When (Ge_Ga + H) near the a-SiO2/a-InGaZnO4 interface (model 2) (4.1 Å from interface 1 on the amorphous InGaZnO4 side) is calculated with r2SCAN (remark: one site in one model; shallow levels aren't counted), the stable charge across the gap of amorphous InGaZnO4 is 2 e.
We ran HISS on defect complex V_O + 2 F near the heterointerface of an amorphous Al2O3 film on amorphous InGaZnO4 (6.4 Å from interface 1 on the amorphous InGaZnO4 side) (remark: one site in one model; shallow levels aren't counted) and found that its stable charge across the gap of amorphous InGaZnO4 is 0.00 e.
We ran TASK on near-interfacial V_O in an amorphous HfO2/InGaZnO4 bilayer, both layers amorphous (at a depth of 3.1 Å in amorphous HfO2 from interface 1, 3-fold coordinated by Hf) (remark: one site in one model; shallow levels aren't counted; a nearby site is lower; a lower state of another sort isn't counted; a lower structure may be missing) and found that its stable charge across the gap of amorphous InGaZnO4 is 2 e.